Within HSE06 ΔSCF on r2SCAN geometries, a complex of Zr-site Ga and a vacant O site (GaZr–VO) in monoclinic ZrO2 (charge +1, on the O site with 3 Zr at 2.05 to 2.16 Å, atom: O with 1 Ga at 1.99 Å and 3 Zr at 2.14 to 2.49 Å, 2.0 Å from the defect) (remark: such values missed their lab check) is found to have an oxygen 1s core-electron binding energy minus its value at the same site in the defect-free lattice of 0.36 eV and an O 1s BE shift referenced to the mean over O sites in the pristine host of 0.61 eV.
An O atom (in C3H9O3Si; bonded to C and O; accepting an H bond from O) of the adsorbed product of the step O-SiMe3* + O3 → O-SiMe2(CH2-OOOH)* (earlier: SiMe3(NMe2) binds at O-H and loses NMe2 as HNMe2) on silanol-terminated SiO2 (α-cristobalite, (101) face) with 4.9 single ≡Si–OH sites per nm² (coverage 0.61 per nm²) was studied in HSE06 ΔSCF on r2SCAN+rVV10 geometries (remark: not checked against measurements; the product may have lower forms), where its O 1s binding energy shift relative to O bonded to O in gas-phase O3 equals -2.09 eV.
Within r2SCAN ΔSCF, an O atom (neighbours Ga at 1.85 Å (which has 4 O), Zn at 2.04 Å (5 O), In at 2.10 Å (6 O); 3.09 Å from the defect) at an O vacancy holding one H (charge -1; as H on metal; the missing O was bonded to 2 In, 1 Ga and 1 Zn; nearest metals Zn at 1.6 Å, In at 2.0 Å, In at 2.7 Å, Ga at 3.3 Å and Zn at 3.4 Å) in low-density amorphous InGaZnO4 (5.53 g/cm³) (remark: not checked against measurements; a learned potential made the glass; metals trap two of the electrons, and in HSE06 such forms are almost never as stable as charge +1; includes a lasting rearrangement of the glass; without the cell's charged background, about 0.2 eV higher per unit of positive charge) is found to have an O 1s core-level shift (CLS) from the mean O binding energy in the pristine film of -1.05 eV.